r²SCAN+rVV10 predicts that the removal of one surface atom as SiCl4(g) on α-quartz SiO2(0001) with a geminal silanol density of 9.7 nm⁻², after 9.7 nm⁻² of surface OH was swapped for Cl (A = 1.44 nm² per surface cell) (remark: not checked against measurements; a rebuilt layer, which a real surface needn't reach; an upper bound) has a removal energy (at the easiest site found, with any ligands taken from the surface) of 1.39 eV.
RPBE//r²SCAN+rVV10 gives the removal of one surface atom as MgF2(g) on hydroxylated MgO(111), with 13.1 bridging OH per nm², after replacing 9.8 OH per nm² by F (0.92 nm² cell) (remark: not checked against measurements; an upper bound) a removal energy (at the easiest site found, with any ligands taken from the surface) of 4.98 eV.
r²SCAN+rVV10 predicts that the removal of one surface atom as SiCl(g) on 4H-SiC(0001), with one H on each top Si atom, after replacing 9.2 H per nm² by Cl (0.98 nm² cell) (remark: not checked against measurements; a rebuilt layer, which a real surface needn't reach; an upper bound; on the hexagonally stacked one of this polytype's two terraces) has a removal energy (at the easiest site found, with any ligands taken from the surface) of 8.44 eV.
rev-vdW-DF2//r²SCAN+rVV10 gives the removal of one surface atom as Ge(g) on pristine p(2×2)-reconstructed Si0.5Ge0.5(100) slab with tilted dimers after O adsorption at 19.6 per nm² (A = 1.23 nm² per surface cell) (remark: not checked against measurements; a rebuilt layer, which a real surface needn't reach; an upper bound; one random arrangement of the alloy) a removal energy (at the easiest site found, with any ligands taken from the surface) of 3.94 eV.
r²SCAN+rVV10 gives the removal of one surface atom as HfF4(g) on rearranged form of fluorinated monoclinic HfO2(-111), with F, after adsorbing 0.8 HF per nm² (1.31 nm² cell) (remark: not checked against measurements; a rebuilt layer, which a real surface needn't reach; an upper bound) a removal energy (at the easiest site found, with any ligands taken from the surface) of 2.74 eV.
r²SCAN+rVV10 predicts that the removal of one surface atom as NbI3(g) on initially bare Nb(110), after adsorbing 9.8 I per nm² (0.92 nm² cell) (remark: not checked against measurements; a rebuilt layer, which a real surface needn't reach; an upper bound) has a removal energy (at the easiest site found, with any ligands taken from the surface) of 3.08 eV.
r²SCAN+rVV10 predicts that the removal of one surface atom as SiBr4(g) on Br adsorbed on clean Si(111)-2×2 (adatom and rest-atom structure), 3.9 atoms/nm² (A = 1.53 nm² per surface cell) (remark: not checked against measurements; an upper bound) has a removal energy (at the easiest site found, with any ligands taken from the surface) of 5.33 eV.
rev-vdW-DF2//r²SCAN+rVV10 gives the removal of one surface atom as AgH(g) on Ag(111) slab, initially bare, with H surface coverage of 1.2 atoms per square nanometre (A = 0.86 nm² per surface cell) (remark: not checked against measurements; an upper bound) a removal energy (at the easiest site found, with any ligands taken from the surface) of 3.05 eV.